Task: estimate the r²SCAN result for the (2 1 1) facet of Mo2Si (I4/mcm).
Answer: surface energy per unit area 2.45 J/m^2

Task: estimate the r²SCAN result for LaSc2N3 (C2/m).
Answer: ρ 4.98 g cm⁻³, decomposition energy (negative if stable) 85 meV atom⁻¹ and cohesive energy E_c 6.27 eV per atom

Q: What does r²SCAN give for Be23Si5N22 (Pm)?
A: The shear modulus G is 177 GPa and the elastic modulus (E) is 422 GPa.

Q: What does r²SCAN give for Mn3Pd (Pm-3n)?
A: The maximum local magnetic moment is 3.74 μB, the saturation magnetisation μ_0M_s is 0.00 T, the Fermi-level spin polarization magnitude is 0.00 % and the E(lowest non-FM order) − E(FM) is -308 meV per magnetic atom.